Formula & Space group & System & Method & Remark & Result \\
\hline
regular Ge-O bond near the interface of GeO2 on Ge(001) & - & 1.4 Å into the amorphous GeO2 from interface 1, total charge 0, reaction: Ge-O + HF → Ge-F + H-O & r²SCAN + transition-state theory with a kT/h prefactor & one path at one site in one model; may include a change elsewhere in the stack; the bonds that change differ from those named; more than one step, with one saddle converged; the reactants have a lower arrangement; not checked against measurements & log10(k_forward [s⁻¹]), ZPE included, at 125 °C 7.0; log10(k_forward [s⁻¹]), ZPE included, at 400 °C 9.7 \\
HfZrO4 & Pc & Ga on Hf's site, net spin 0 μB at charge -1 and 1 μB at charge -2 & HISS & one charge is never the lowest (negative U); such values missed their lab check & energy released on relaxing charge state -1 from the equilibrium geometry of charge state -2 to its own 1.60 eV; Huang–Rhys factor in charge state -1, starting from the geometry of charge state -2 40; energy of the effective phonon mode at charge -1, 1D configuration coordinate for the -1/-2 transition 36 meV; energy of the effective phonon mode at charge -2, 1D configuration coordinate for the -1/-2 transition 30 meV \\
ZnGaInO4 & P2/m & Re substitutional on Ga, Ga and Zn ordered in rows, charge +3, spin 1/2, about Cs symmetry, nucleus: O with 1 Re at 1.87 Å and 3 In at 2.34 to 2.38 Å, 1.87 Å from the atom with the most spin & r²SCAN on HSE06 geometries & - & e²qQ/h for ¹⁷O 2.41 MHz; Voronoi atomic spin population ρ 0.084 electrons \\
the gas-phase reaction TiCl4 → TiCl3 + Cl & - & - & ωB97M(2)//PBE0-D3(BJ) & - & heat of reaction, ΔH, at 298 K 378.0 kJ mol⁻¹ \\
gaseous Mo(CO)5(N2) & - & name: pentacarbonyl(dinitrogen)molybdenum & PBE0-D3(BJ)//ωB97X-D3(BJ) & - & vertical IP 8.45 eV \\
pristine W(110) & - & ordered monolayer of the phosphonic acid C11H25O3P (R-PO(OH)2 → RPO3H* + ½ H2, R = undecyl), 1-molecule cell, 4.72 molecules/nm² & r²SCAN+rVV10 on rev-vdW-DF2 geometries & this kind of calculation missed its lab check; such changes were mostly too negative & change in work function after coating (Δφ) -3.19 eV \\
cubic Y2O3 & Ia-3 & vanadium substitutional on Y, Wyckoff 24d, CN = 6 (O), d_avg = 2.28 Å & DD-RSH-CAM & less sure for a partly filled d or f shell; a charge may not be stable; the carriers may be the host's own; the host's gap may be too wide; this method missed its lab check & (−/2−) double acceptor level above the valence band 7.03 eV; (−/2−) double acceptor level below the conduction band 0.05 eV \\
pair of neutral Ne and La atoms in vacuum & - & most stable electronic state found & scalar-relativistic r²SCAN & - & E(next) − E(lowest) for the electron configurations found at R = 0.6 Å 0.04 eV; E(next) − E(lowest) for the electron configurations found at R = 0.7 Å 0.35 eV; E(next) − E(lowest) for the electron configurations found at R = 0.8 Å 0.03 eV; E(next) − E(lowest) for the electron configurations found at R = 0.9 Å 0.03 eV; E(next) − E(lowest) for the electron configurations found at R = 1 Å 0.05 eV; E(next) − E(lowest) for the electron configurations found at R = 1.1 Å 0.05 eV \\
InP & F-43m & 1/2[1-10](111) slip, shuffle set, n = 10×10²⁰ cm⁻³ & LDA on r²SCAN geometries & not checked against measurements & unstable stacking-fault energy, also relaxed sideways 532 mJ/m² \\
gas-phase dissociative ionization e⁻ + TiMeCl2 → TiCl2 + CH3⁺ + 2 e⁻ & - & - & PBE0-D3(BJ)//ωB97X-D3(BJ) & not checked against measurements & thermochemical threshold E_th(0 K) 12.46 eV \\
amorphous SiO2 with 4.1×10¹⁴ OH/cm² & - & pivalic acid adsorbed, 1.45 nm² supercell & r²SCAN+rVV10 & one patch of a glass that a learned potential made; the slab has a lower form & d(O_ads–H_surf), shortest 1.74 Å; d(H_ads–O_surf), shortest 1.83 Å; net QTAIM (Bader) charge of the adsorbed species 0.04 e \\
clean TiN(100) & - & C atom (in C6H18N3Sn; bonded to 3 H and N; one of 6 alike) of reacted Sn(NMe2)4 (split into C6H18N3Sn (on Ti) and C2H6N (on Ti)), at a coverage of 0.86/nm² & r²SCAN on r²SCAN+rVV10 geometries & other products may be lower; the hole is probably overscreened in this small cell & final-state Bader charge of C, including the core-hole charge -0.84 e; core-hole-induced increase in the adsorbate's Bader electron count (overestimates CT) 0.48 \\
baddeleyite-type HfO2 & - & O vacancy adjacent to a Si substitutional on Hf, charge +2, at a 3-fold site of O and a 4-fold site of O, C1 symmetry, local vibrational mode: the highest of 2 & HSE06 at r²SCAN's lattice & its lab check passed, but had no case like this; may lie within the host's longitudinal optical band & harmonic frequency 858 cm-1 \\
gaseous NiH(acac) & - & name: (acetylacetonato)hydridonickel & ωB97M-V//ωB97X-D3(BJ) & spin-contaminated & C 2p component of the MO emptied upon vertical ionization 55 %; O 2p component of the MO emptied upon vertical ionization 34 %; H 1s component of the MO emptied upon vertical ionization 4 %; root-mean-square orbital radius r_rms of the electron removed by vertical ionization 1.9 Å \\
gaseous NiCl2(OMe2) & - & name: dichloro(dimethyl ether)nickel & ωB97X-D3(BJ) & - & ZPVE 2.314 eV \\
SiF3CH3 surface species on a Mo3Si(110) slab with silicon termination & - & - & rev-vdW-DF2 & - & C–H bond distance in the adsorbate 1.10 Å; C–Si bond distance in the adsorbate 1.83 Å; length of the longest Si-F bond within the adsorbed species 1.60 Å \\
gaseous SnMe2(vinyl) & - & name: dimethyl(vinyl)tin & B2GP-PLYP-D3(BJ)//ωB97X-D3(BJ) & not checked against measurements & vertical IP 7.08 eV; adiabatic ionization energy 6.23 eV; E(neutral) − E(anion) with both at the neutral equilibrium geometry 1.03 eV; AEA 1.70 eV; first VDE of the corresponding monoanion 2.18 eV \\
Ti(OMe)4 adsorbed on hydroxylated monoclinic ZrO2(-111), with 4.5 bridging OH per nm² & - & molecular adsorbate, areal density 0.75 nm⁻² & ωB97M-V//r²SCAN+rVV10 & not checked against measurements; counts from the monomer, though the vapour can be largely dimers; a bond of the surface opens & adsorption energy, negative when adsorption is favourable -3.65 eV \\
bare Cu(111) & - & ordered monolayer of the alkyne C20H38 (R-C≡CH → RCC* + ½ H2, R = octadecyl), 5.21 molecules per nm², 2 per cell & rev-vdW-DF2 & this kind of calculation missed its lab check; such tilts were far too large & average angle between the molecular tails and the surface normal 30 degrees \\
bare Ru(0001) surface & - & reaction [C6H17N2Si]* + HfCp(OMe)3 → OMe* + [C6H17N2Si]Hf(C5H5)(OMe)2* (HfCp(OMe)3 = (cyclopentadienyl)trimethoxohafnium) at a full inhibitor layer of bis(dimethylamino)dimethylsilane (bound by SiMe2(NMe2)2 → SiC6H17N2* + ½ H2; 1.9 per nm²), 1.57 nm² surface unit cell, gas-phase pressure of 10 Pa & transition-state theory on optB88-vdW//r²SCAN+rVV10 & not checked against measurements; from a constrained structure, not a true saddle; with estimated vibrations & log10[k(250 °C)/s⁻¹] for the adsorbed precursor state reacting -17.3 \\
tellurium-doped Hf0.5Zr0.5O2 in the polar Pca2_1 phase, Te on 12.5% of cation sites & - & fully relaxed Hf14Zr14Te4O64 supercell, one special quasi-random structure & hybrid DFT (HSE06) & - & orientationally averaged static dielectric constant, clamped cell 32.7; static dielectric tensor component ε_11 at fixed strain, with 1 along the long axis a 42.7; ε_22(0), electronic plus ionic, at fixed strain 28.2; static dielectric constant along the polar c axis at fixed strain 27.0 \\
tetragonal (P42/nmc) ZrO2 with Si on 6.25% of the cation sites & - & clamped to the polar phase's (001) plane at -2% biaxial strain, in its own lowest orientation, one quasi-random Zr30Si2O64 cell & DFT (r2SCAN) & the same calculation in r2SCAN+rVV10 missed its lab check & film energy relative to the polar orthorhombic phase (Pca2_1) film -45.7 meV per formula unit \\
Ta & Im-3m & silicon on a tantalum site at a coherent twin boundary (CTB) on (112), laterally displaced from the ideal structure & DFT (r2SCAN) & not checked against measurements & ΔE_seg (site adjacent to the fault plane, nearest position, negative = segregation favored) -0.177 eV \\
(0001) surface of β-Si3N4 covered by 6.0 NH2 and 6.0 NH per nm² & - & reaction N-AlMe2* + NH3 → N-AlMe(NH2)* + CH4 (co-reactant's ligand exchange; following N-H* + AlMe3 → N-AlMe2* + CH4; the grafted Al is bonded to one N and two NH2 of the surface), 1.50 nm² surface cell & transition-state theory on rev-vdW-DF2//r²SCAN+rVV10 & r2SCAN+rVV10 missed its lab check on barriers & log₁₀ of the rate of crossing the barrier from the gas, per free site, in s⁻¹, at p = 1 Torr and T = 100 °C -14.8; log₁₀ of the rate of crossing the barrier from the gas, per free site, in s⁻¹, at p = 1 Torr and T = 200 °C -11.2; log₁₀ of the rate of crossing the barrier from the gas, per free site, in s⁻¹, at p = 1 Torr and T = 300 °C -8.9; log₁₀ of the rate of crossing the barrier from the gas, per free site, in s⁻¹, at p = 1 Torr and T = 400 °C -7.2; log10 k_ads→TS (k in s⁻¹) at 100 °C -8.8; log10 k_ads→TS (k in s⁻¹) at 200 °C -4.4 \\